Computed values

With r²SCAN+rVV10 with independent particles and HSE06's gap, where absorption reaches 1 per μm, we obtain for NaBaCuO$_{3}$ (Cmcm) (remark: by direct transitions alone, 0.06 eV above the indirect gap) an absorption onset (α = 1 μm⁻¹) of 1.77 eV.
With r²SCAN+rVV10 with independent particles and r²SCAN+rVV10's gap, where absorption reaches 1 per μm, we obtain for Hf$_{2}$SeS$_{3}$ (R$\bar{3}$m) an absorption onset (α = 1 μm⁻¹) of 1.52 eV.
With r²SCAN with independent particles and HSE06's gap, where absorption reaches 1 per μm, we obtain for dirubidium telluride (P6$_{3}$/mmc) (remark: 0.45 eV above the gap) an absorption onset (α = 1 μm⁻¹) of 2.63 eV.
With r²SCAN+rVV10 with independent particles and HSE06's gap, where absorption reaches 1 per μm, we obtain for ScIn$_{2}$Cl$_{4}$F (P4/mmm) an absorption onset (α = 1 μm⁻¹) of 2.68 eV.